First-principles data

TmAl3(BO3)4 (R32), at 300 K
functional: r2SCAN
percentage ratio of third-order to harmonic forces under classical thermal sampling: 11
four-phonon percentage of the total scattering rate of heat-carrying phonons: 7
percentage of κ_lat carried by phonon coherences: 7

orthorhombic AgLaBaS₃ (Cmcm, orthorhombic)
functional: r2SCAN and r2SCAN+rVV10
static k value: 15

monoclinic silver phosphate (C2/c, monoclinic), n-type carriers
functional: r2SCAN + spin-orbit coupling
remark: The undoped crystal's own electrons and holes change the coefficient by 10 μV/K or more up to 10¹⁸ per cm³ at 900 K, and the second set's often at heavier doping and lower temperature too. Those values hang on the gap, and on giving electrons and holes the same relaxation time. r2SCAN usually makes a gap too narrow. HSE06 gives these bands a gap of 1.76 eV
S (900 K, doping 1e+18 cm⁻³): -364 μV K⁻¹
S (900 K, doping 1e+19 cm⁻³): -366 μV K⁻¹
S (900 K, doping 1e+20 cm⁻³): -187 μV K⁻¹

monoclinic SnCdCu₂TeSe₃ (Cm, monoclinic), at T = 300 K
functional: r2SCAN+rVV10
intragranular κ_lat along the a axis (grain size 100 nm): 2.2 W/m·K
lattice thermal conductivity κL of an individual 100 nm crystallite along the b axis: 2.2 W/m·K
intragrain lattice thermal conductivity along c for a grain size of 100 nm: 1.8 W/m·K

CdZnSe2 (P3m1), electrons
functional: r2SCAN + spin-orbit coupling
maximum power factor divided by relaxation time at 300 K: 1.3 ×10¹⁰ W/(m K² s)
maximum power factor divided by relaxation time at 600 K: 3.7 ×10¹⁰ W/(m K² s)
maximum power factor divided by relaxation time at 900 K: 6.6 ×10¹⁰ W/(m K² s)

hexagonal Ru₃W (P6̄m2, hexagonal)
functional: PBEsol + spin-orbit coupling
resistivity ρa at T = 300 K: 16 μΩ·cm
c-axis resistivity at 300 K: 21 μΩ·cm

kesterite-type copper zinc germanium selenide
functional: r2SCAN
wavenumber of the highest-lying longitudinal polar phonon: 265 cm⁻¹

rhombohedral Mn₃CdBr₈ (R3̄m, rhombohedral), at T = 300 K
functional: r2SCAN+U+rVV10
percentage ratio of third-order to harmonic forces under classical thermal sampling: 23
four-phonon percentage of the total scattering rate of heat-carrying phonons: 8
percentage of κ_lat carried by phonon coherences: 10

monoclinic SnSiP₂O₈ (C2/m, monoclinic)
functional: HSE06
ion-clamped dielectric constant: 3.22
refractive index: 1.79
Δn: 0.037
normal-incidence reflectivity from ε∞: 0.081
high-frequency polarizability α∞: 14.3 Å³ per formula unit

tetragonal InIr₂Nb₂Sb (I4̄2d, tetragonal)
functional: r2SCAN
square root of the c-axis mean-square displacement (MSD) of Sb at 298 K: 0.063 Å
rms thermal displacement of Sb atoms normal to the c axis at 298 K: 0.062 Å

orthorhombic VMg₂N₃ (Cmc2₁, orthorhombic)
functional: r2SCAN
specific isochoric heat capacity cv at T = 298 K: 0.732 kJ/(kg K)

tetragonal La₂BaSe₄ (I4̄2d, tetragonal), at T = 600 K
functional: r2SCAN+rVV10
phonon frequency at 50% of cumulative κ_lat (grain size 100 nm): 46 cm⁻¹
phonon frequency at 90% of cumulative κ_lat (grain size 100 nm): 128 cm⁻¹

La3(TeO6)(BO3) (P63)
functional: r2SCAN
powder d_eff: 0.32 pm/V
max. d_SHG (all polarizations parallel): 0.37 pm/V
Miller's rule coefficient Δ: 0.015 pm/V

Cu2ZnSnTe2Se2 (C2), holes
functional: r2SCAN + spin-orbit coupling
remark: The undoped crystal's own electrons and holes change the coefficient by 10 μV/K or more up to 10¹⁹ per cm³ at 300 K, up to 10²⁰ at 600 K and up to 10²⁰ at 900 K, and the second set's often at heavier doping and lower temperature too. Those values, of which some even have their sign reversed, hang on the gap, and on giving electrons and holes the same relaxation time. r2SCAN usually makes a gap too narrow. HSE06 gives these bands a gap of 0.50 eV
S (900 K, doping 1e+18 cm⁻³): -48 μV K⁻¹
S (900 K, doping 1e+19 cm⁻³): -32 μV K⁻¹
S (900 K, doping 1e+20 cm⁻³): 113 μV K⁻¹
S (900 K, doping 1e+21 cm⁻³): 128 μV K⁻¹

A15 SnMo₃ (Pm3̄n, cubic)
functional: PBEsol + spin-orbit coupling
superconducting critical temperature Tc at μ* = 0.10: 1.6 K
superconducting critical temperature Tc at μ* = 0.16: 0.32 K

orthorhombic CoNi₃F₈ (C222, orthorhombic)
functional: r2SCAN+U
rms atomic displacement of nickel per Cartesian direction at 0 K: 0.042 Å
rms atomic displacement of cobalt per Cartesian direction at 0 K: 0.044 Å
rms atomic displacement of fluorine per Cartesian direction at 0 K: 0.060 Å